| Crystal | Symmetry | experimental value | Method | E_form [eV atom⁻¹] |
|---|---|---|---|---|
| B4 Os3 Rh1 Sr1 | P2 | - | r2SCAN | -0.36 |
| As8 Mg2 Si5 | P-4 | - | r2SCAN | -0.13 |
| Bi3 Ho8 O8 Te1 | P4/mmm | - | r2SCAN | -3.07 |
| Cd1 O4 Sc2 | Pnma | - | HSEsol | -2.99 |
| PtAuInBi | P21/m | - | r2SCAN | -0.19 |
| MoO2 | Pnma | MoO2 (P21/c): formation enthalpy = -585.2 kJ/mol, or -2.022 eV/atom | r2SCAN | -1.89 |
| Al2 Ir1 Rh1 | Fm-3m | - | r2SCAN | -1.11 |
| O5 Se2 Zn1 | C2/c | O5 Se2 Zn1 (Pbcn): formation enthalpy = -888.3 kJ/mol (single crystal, 298.15 K, solution calorimetry) | r²SCAN+D4 | -1.05 |
| GaAl2P3 | Amm2 | - | r2SCAN | -0.55 |
| Ba4 S4 Sn1 Te1 | P1 | - | r²SCAN+rVV10 | -1.95 |
| Al3 Mg1 | P3m1 | - | r2SCAN | 0.04 |
| Ba1 H6 Ru2 | P41212 | - | r2SCAN | -0.32 |